formula  symmetry  theory  mean linear expansion coefficient α at 100 K [×10⁻⁶ K⁻¹]  mean linear expansion coefficient α at 200 K [×10⁻⁶ K⁻¹]  mean linear expansion coefficient α at room temperature [×10⁻⁶ K⁻¹]  mean linear expansion coefficient α at 400 K [×10⁻⁶ K⁻¹]  mean linear expansion coefficient α at 500 K [×10⁻⁶ K⁻¹]  mean linear expansion coefficient α at 700 K [×10⁻⁶ K⁻¹]
LaIrIn$_{5}$  P4/mmm  DFT (r2SCAN)  10.3  12.2  12.6  12.8  12.9  13.0